{"compound": "PbSn₂SiGe₄", "space_group": "#6", "system": "Bi substitutional on Sn (Bi(Sn)) (next to 4 Ge), 25% Bi doping", "method": "BLYP", "density of electronic states g(E) within roughly 0.4 eV on either side of the Fermi level [states/eV per atom]": 0.280}